crystal & space group & system & theory & mean of the two principal surface stresses (tension positive) [N/m] \\
\hline
Ca$_2$Pt$_2$ZnAl(010) slab & Ibam & outermost layer Ca, subsurface Pt & DFT (r2SCAN) & 1.2 \\
HfNi$_4$P$_2$(100) slab & P4$_2$/mnm & outermost layer a half-occupied layer of Hf, subsurface Ni & DFT (r2SCAN) & 0.2 \\
Zr$_6$CuAs$_2$(10$\bar{1}$0) slab & P$\bar{6}$2m & outermost layer Zr, subsurface As, Zr and Zr$_2$Cu & DFT (r2SCAN) & 0.2 \\
NiIrF$_6$(10$\bar{1}$0) slab & P$\bar{3}$1c & outermost layer NiF$_4$, subsurface Ir$_2$F$_4$ & DFT (r2SCAN) & -0.2 \\
CuMnFeS$_4$(110) slab & P4$_1$22 & outermost layer Cu, subsurface Mn$_2$Fe$_2$S$_8$ & DFT (r2SCAN) & 1.4 \\
B2 ScPd(110) slab & - & outermost layer ScPd, subsurface ScPd & DFT (r2SCAN) & 1.6 \\
Ti$_2$Pd$_3$(110) slab & Cmcm & outermost layer Pd, subsurface Ti and Pd & DFT (r2SCAN) & 1.4 \\
4H-Ag(10$\bar{1}$1) slab & P6$_3$/mmc & outermost layer a half-occupied layer of Ag, subsurface Ag and Ag & DFT (r2SCAN) & 1.0 \\
IO$_2$F(100) slab & P2$_1$2$_1$2$_1$ & outermost layer F, subsurface I and O & r2SCAN+rVV10 & 0.1 \\
Cu$_3$PO$_4$(110) slab & I$\bar{4}$2m & outermost layer a half-occupied layer of Cu, subsurface O & DFT (r2SCAN) & -0.6 \\
Ti2Sn3 & Cmce & (010) surface, ending in Sn over Ti, Sn, Ti, Sn and Sn & DFT (r2SCAN) & 1.8 \\
Ca$_3$Si$_2$As$_4$(10$\bar{1}$) slab & P2$_1$/c & outermost layer Si, subsurface SiAs & DFT (r2SCAN) & 0.6 \\
HoB$_6$(111) slab & Pm$\bar{3}$m & outermost layer 3 B, subsurface Ho & DFT (r2SCAN) & 0.8 \\
D023 TiAl$_3$(101) slab & - & outermost layer a half-occupied layer of Al, subsurface Al, Al and Ti & DFT (r2SCAN) & 2.1 \\
Co3Ga4 & R-3m & (10-11) surface, ending in Ga over Co, Ga, Co, Ga and Co & DFT (r2SCAN) & 0.4 \\
Pd(SeO$_3$)$_2$(001) slab & P2$_1$/c & outermost layer O, subsurface Se & DFT (r2SCAN) & 1.0 \\